We ran transition-state theory on r2SCAN+rVV10 on the ligand transfer F* + SiCl4 → Cl* + SiFCl3, which hands Cl to the added Ga atom (originally bonded to 6 F) on GaF3(01-12) carrying one additional GaF3 formula unit (simulation cell with a 2.01 nm² cross-section parallel to the surface) (remark: this method missed its lab check on barriers; the barrier may be largely the molecule's release from another site) and found that its log10 of the rate of crossing the barrier in s⁻¹ (from the gas at 1 Torr, per free site, 150 °C) is -0.2, its log10 of the rate of crossing the barrier in s⁻¹ (from the gas at 1 Torr, per free site, 250 °C) is 0.1, its log10 of the rate of crossing the barrier in s⁻¹ (from the gas at 1 Torr, per free site, 350 °C) is 0.3, its log10 of the rate constant of crossing the barrier in s⁻¹ (from the adsorbed state, 150 °C) is 3.6, its log10 of the rate constant of crossing the barrier in s⁻¹ (from the adsorbed state, 250 °C) is 5.3 and its log10 of the rate constant of crossing the barrier in s⁻¹ (from the adsorbed state, 350 °C) is 6.5.

When Ce-doped tetragonal HfO2 (P42/nmc) with 12.5% of the cation sites substituted (coherent with the (111) plane of the polar phase at +2% biaxial strain, in its own most stable orientation, one SQS supercell (Hf28Ce4O64)) is calculated with HSE06 on r2SCAN+rVV10 geometries (remark: the same calculation in r2SCAN+rVV10 missed its lab check; the tetragonal cell is distorted, and is tetragonal only on average), the energy relative to the polar Pca21 film is 31.3 meV per formula unit.

We ran optB88-vdW//rev-vdW-DF2 on the surface reaction SiI3N(C(CH3)(NCH3))(CH3)(ads) → SiI2N(C(CH3)(NCH3))(CH3)(ads) + I(ads) on CoSi2(110) (Co/Si termination) (remark: the same calculation in rev-vdW-DF2 missed its lab check; a lower, chelated state may have been missed; the saddle has no imaginary mode on a rigid slab; DFT didn't follow the whole path) and found that its activation barrier from the adsorbed reactant is 0.04 eV.

We ran r2SCAN+rVV10 on a loss peak (mostly the O-H stretch of hydrogen-bonded OH bonded to Si) in the infrared difference spectrum (after less before, reacting groups only, field normal to the surface, 20 cm-1 line width) of the step O-MoCl3(OH)* + H2O → O-MoCl2(OH)2* + HCl (earlier: MoCl5 binds at O-H and loses Cl as HCl, then H2O replaces the grafted group's Cl with OH, releasing HCl) on α-cristobalite SiO2(101) with 4.9 single silanols per nm² (1.6 nm² cell) (remark: such values missed their lab check in r2SCAN+rVV10; the product may have lower forms) and found that its harmonic wavenumber is 3649 cm-1.

When Ir self-diffusion along the coincidence interface of Ir(111) with β-Si3N4(0001) (25:3 lattice match, 30° rotation, strains of 3.2% and 3.2% in Si3N4) is calculated with RPBE (remark: the same calculation in r2SCAN missed its lab check; an idealized interface), the activation energy including any defect formation (along [-101]) is 2.46 eV, the activation energy including any defect formation (along [1-21]) is 2.46 eV and the activation energy in the easiest direction minus the bulk's is -1.61 eV.

When substitutional beryllium on the indium site (BeIn) in bixbyite In2O3 (In site with C2 symmetry, +3 charge state, Be off-center, free-carrier scattering neglected, defect concentration 1×10²⁰ cm⁻³) is calculated with r2SCAN + T-matrix and Boltzmann transport (remark: this method missed its lab check on dopants that give free carriers; the defect's scattering is probably a little low), the lattice thermal conductivity at 300 K (with only the defect's force-constant change) is 9.97 W/(m K).

When an interstitial gallium atom (Ga(i)) in HfC (Fm-3m, #225) is calculated with DFT-r2SCAN (remark: not checked against measurements), the solution energy (against bulk Ga) is 6.88 eV.

We ran r2SCAN+rVV10//rev-vdW-DF2 on Ti(N(CH3)2)2Cl2 adsorbed on Al-terminated Al3Ti(110) precovered with 17.1 Al per nm² (1.4 nm² cell) (remark: the same calculation in rev-vdW-DF2 missed its lab check on clean surfaces) and found that its adsorption energy (negative if bound) is -0.79 eV and its change in adsorption energy from the clean surface (positive if weaker) is 1.52 eV.

When a single Pt adatom at an A step (with a square microfacet) of Zn(0001) is calculated with r2SCAN+rVV10 (remark: this method missed its lab check on metal adatoms; one such structure, met by chance), the adsorption energy from the free atom, once it has entered or rearranged the surface is -6.762 eV.

We ran rev-vdW-DF2//r2SCAN+rVV10 on the ligand transfer F* + NbCl5 → Cl* + NbFCl4, which hands Cl to a top Al atom (originally bonded to 6 F) on six-coordinate site of α-AlF3(01-12) (simulation cell with a 1.92 nm² cross-section parallel to the surface) (remark: not checked against measurements) and found that its energy of the most strongly bound state found (relative to the separated reactants) is -1.66 eV and its reaction energy (from the most strongly bound state found to the separated products) is 1.79 eV.

We ran rev-vdW-DF2 on CH3CH2OH* dissociation into CH2CH2OH* + H* on the Rh(111) surface at an acac coverage of 1.9 nm⁻² (1.57 nm² cell, acac: acetylacetonate) (remark: this method missed its lab check on clean surfaces' barriers; the clean surface's cell may differ in width) and found that its energy of the transition state less that on the clean surface, both relative to the gas is -0.07 eV.

When substitutional tin on the antimony site (SnSb) in Al2SbAs (P-4m2, #115) (alloy with ordered site occupancies) is calculated with r2SCAN+rVV10 with HSE06 band edges (remark: this method missed its lab check on levels), the zero phonon line (electron capture at charge 0) is 0.70 eV, the relaxation energy (electron capture at charge 0) is 0.24 eV, the mean phonon energy (electron capture at charge 0) is 36 meV, the lower bound on the Huang Rhys factor (electron capture at charge 0) is 6.7, the classical barrier to nonradiative capture (electron capture at charge 0) is 0.22 eV and the emission width at 300 K (electron capture at charge 0) is 0.28 eV.

When one impact of a neutral 75 eV Ar atom on Si(100)-(2×1) surface with all dimers doubly occupied by Cl (one per dimer atom) (impinging along the normal 0.1 Å from the top atom (Cl), path 0.10 Å from Cl raised 1.9 Å above the top and 0.67 Å from Si at the top, 0 K substrate, snapshot at maximum force on the projectile) is calculated with r2SCAN molecular dynamics (remark: one trajectory, not a mean), the force on the projectile is 128.1 eV/Å, the distance from the projectile to the nearest Cl atom is 1.22 Å and the kinetic energy of the projectile is 17.85 eV.

When the reaction Ta(NH2)I5* → Ta(NH2)I4* + I* on N-terminated ε-TaN(10-11) is calculated with rev-vdW-DF2 (remark: this method missed its lab check; no saddle, as the path falls straight to the products), the energy of the proposed path's top above the adsorbed reactant is 0.03 eV.

We ran PBEsol on rescaled r2SCAN geometries (VASP) on Si substituting for Ag at the (111) coherent twin boundary in Ag (Fm-3m, #225) (relative to the bulk site) (remark: not checked against measurements) and found that its site energy (0.0 Å from the fault's middle, in hexagonal stacking) is -0.037 eV and its site energy (2.4 Å from the fault's middle, in cubic stacking) is -0.016 eV.

We ran DFT-r2SCAN on an O vacancy plus H close to the interface between monoclinic-phase HfO2(001) and amorphous SiO2 (interface 1, 0.2 Å deep in the monoclinic HfO2) (remark: one site in one model; the defect moves or rebonds away from this site; the passivant doesn't stay bonded at the defect; includes a wider rearrangement of the stack; its depth differs with its charge; not checked against measurements) and found that its binding energy (positive if bound) relative to a free H atom (charge +2 before and after) is 1.20 eV, its binding energy (positive if bound) relative to a free H atom (Fermi level at the VBM of monoclinic HfO2) is 5.07 eV and its binding energy (positive if bound) relative to a free H atom (Fermi level at mid-gap of monoclinic HfO2) is 2.78 eV.